Simulation summary

formula	symmetry	functional	result
Ni2Pt2GeSi3	Pm	DFT-PBE	density ρ 9.669 g/cm3; average nearest-neighbor distance 2.397 Å; a-axis lattice constant 5.466 Å; b 3.544 Å; lattice parameter c 5.891 Å; β angle of the conventional unit cell 90.55 degrees
spinel ZnIn2O4	Fd-3m	DFT-PBEsol	density ρ 6.688 g/cm3; average nearest-neighbor distance 2.068 Å; a-axis lattice constant 8.934 Å; average distance from Zn to its 4 nearest neighbors 2.022 Å
InGaAl2Sb4	I-42m	DFT-PBE	density ρ 4.803 g/cm3; average nearest-neighbor distance 2.708 Å; a-axis lattice constant 6.315 Å; lattice parameter c 12.58 Å; average distance from In to its 4 nearest neighbors 2.840 Å; average distance from Ga to its 4 nearest neighbors 2.685 Å
Al2PSb	Pmn21	DFT-PBE	density ρ 3.420 g/cm3; average nearest-neighbor distance 2.455 Å; a-axis lattice constant 4.142 Å; b 8.322 Å; lattice parameter c 5.823 Å; average distance from P to its 4 nearest neighbors 2.423 Å
Ba2RuSnO6	Fm-3m	DFT-PBE	density ρ 6.952 g/cm3; average nearest-neighbor distance 2.218 Å; a-axis lattice constant 8.263 Å; average distance from Ba to its 8 nearest neighbors 2.921 Å
CdHgTe2	P-4m2	DFT-PBEsol	density ρ 6.867 g/cm3; average nearest-neighbor distance 2.813 Å; average distance from Hg to its 4 nearest neighbors 2.819 Å; average distance from Cd to its 4 nearest neighbors 2.811 Å
LiAg3H4F8	R-3m	DFT-PBEsol	density ρ 4.085 g/cm3; average nearest-neighbor distance 1.431 Å; a-axis lattice constant 7.090 Å; lattice parameter c 13.63 Å; average distance from Ag to its 6 nearest neighbors 2.434 Å; average distance from Li to its 6 nearest neighbors 2.118 Å
Co2BrCl5	Amm2	rev-vdW-DF2	density ρ 3.558 g/cm3; average nearest-neighbor distance 2.258 Å; a-axis lattice constant 5.653 Å; b 10.26 Å; lattice parameter c 6.033 Å; average distance from Cl to its 2 nearest neighbors 2.242 Å
Pb2STe	Cm	DFT (r2SCAN)	density ρ 7.735 g/cm3; average nearest-neighbor distance 2.982 Å; a-axis lattice constant 22.94 Å; b 4.423 Å; lattice parameter c 7.725 Å; β angle of the conventional unit cell 109.4 degrees
CaMgSiCO6	R3	DFT-PBEsol	density ρ 2.904 g/cm3; average nearest-neighbor distance 1.583 Å; a-axis lattice constant 5.006 Å; lattice parameter c 15.84 Å; average distance from C to its 3 nearest neighbors 1.299 Å; average distance from Si to its 3 nearest neighbors 1.572 Å
Cd2Zn6S6TeSe	Pm	DFT-PBEsol	density ρ 4.788 g/cm3; average nearest-neighbor distance 2.374 Å; a-axis lattice constant 6.841 Å; b 3.954 Å; lattice parameter c 13.22 Å; β angle of the conventional unit cell 99.89 degrees
Ba3SrF4Cl4	I4mm	DFT-PBE	density ρ 4.260 g/cm3; average nearest-neighbor distance 2.793 Å; a-axis lattice constant 6.200 Å; lattice parameter c 14.55 Å; average distance from Ba to its 4 nearest neighbors 2.688 Å; average distance from Sr to its 4 nearest neighbors 2.510 Å
Sb4Se3Te3	Cm	DFT-PBEsol	density ρ 6.456 g/cm3; average nearest-neighbor distance 2.801 Å; a-axis lattice constant 18.35 Å; b 4.169 Å; lattice parameter c 7.526 Å; β angle of the conventional unit cell 98.51 degrees
Al4AsP3	P-43m	DFT-PBE	density ρ 2.663 g/cm3; average nearest-neighbor distance 2.401 Å; a-axis lattice constant 5.561 Å; average distance from As to its 4 nearest neighbors 2.451 Å; average distance from P to its 4 nearest neighbors 2.394 Å
Ti3Co2NiSi2Ge	Pm	DFT-PBE	density ρ 6.227 g/cm3; average nearest-neighbor distance 2.423 Å; a-axis lattice constant 6.104 Å; b 3.694 Å; lattice parameter c 6.109 Å; β angle of the conventional unit cell 119.6 degrees
Ba4SrAl9	R3m	DFT-PBE	density ρ 3.794 g/cm3; average nearest-neighbor distance 3.032 Å; a-axis lattice constant 6.027 Å; lattice parameter c 36.72 Å; average distance from Sr to its 14 nearest neighbors 3.513 Å; average distance from Ba to its 14 nearest neighbors 3.677 Å